{"compound": "Hf2TiCu3Ga3", "space_group": "Amm2", "method": "r2SCAN+SOC", "DOS within ~0.4 eV of E_F [states/eV per atom]": 0.385, "enthalpy of mixing ΔH_mix from the P-62m end members HfCuGa and TiCuGa [meV/atom]": 3.274}
{"compound": "Sc2S3", "space_group": "Fddd", "system": "La(Sc) (site 2 of 2), 1 in 16", "method": "PBEsol", "substitution energy E_sub [eV]": 0.25}
{"compound": "RbLiTeCl6", "space_group": "P312", "system": "(11-20) slab, 9.9 Å film", "method": "optB88-vdW", "computed electronic band gap [eV]": 1.65}
{"compound": "TiTa2NbO8", "space_group": "Pmm2", "method": "r2SCAN", "remark": "doubtful: it includes the strain energy of another functional's geometry", "formation energy [eV/atom]": -2.76}
{"compound": "ZrPdSi", "space_group": "P-62m", "system": "(10-10) slab, 11.4 Å film", "method": "HSE06", "remark": "doubtful: it includes the strain energy of another functional's geometry", "surface energy [J m-2]": 2.40}
{"compound": "TaPd2", "space_group": "I4/mmm", "method": "PBEsol", "DOS within ~0.2 eV of E_F [states/eV per atom]": 0.519, "average v_F [10⁵ m/s]": 3.996}
{"compound": "Mg2C3", "space_group": "C2/m", "system": "Ge substituting for C (5-fold site), 1 in 24", "method": "DD-RSH-CAM", "computed maximum bandgap in the neighbourhood of the Fermi energy [eV]": 2.131, "computed occupied-unoccupied gap [eV]": 2.131}
{"compound": "Rb2AsOF5", "space_group": "I4mm", "method": "revTPSS", "remark": "doubtful: it includes the strain energy of another functional's geometry", "formation energy [eV/atom]": -2.34}
{"compound": "ordered Mg0.125Cd0.5Zn0.375S", "space_group": "Cm", "system": "neutral V(S) (site 8 of 8), 32-atom cell, from the pure elements", "method": "HSE06", "defect formation energy [eV]": 3.10}
{"compound": "Ni", "space_group": "Fm-3m", "measured": "shear modulus = 76 GPa (electroformed), Young's modulus = 210 GPa (fcc), C11 = 251 GPa (cubic, single crystal, 298 K, adiabatic), C12 = 153 GPa (fcc, 300 K)", "method": "r2SCAN", "DOS within ~0.4 eV of E_F [states/eV per atom]": 1.215, "spin polarization around the Fermi energy [%]": -77.79, "shear modulus (VRH average) [GPa]": 106.2, "VRH-averaged elastic modulus E [GPa]": 274.1, "C11 [GPa]": 309.7, "C12 [GPa]": 172.3}
{"compound": "BaMo2WSe3", "space_group": "P2_1/m", "method": "r2SCAN", "mean atomic volume [Å³/atom]": 22.8}
{"compound": "stannite Cu2CdSiTe4", "space_group": "I-42m", "system": "Se(Cu), 1 in 8", "method": "r2SCAN+D4", "computed maximum bandgap in the neighbourhood of the Fermi energy [eV]": 0.309, "computed occupied-unoccupied gap [eV]": 0.153}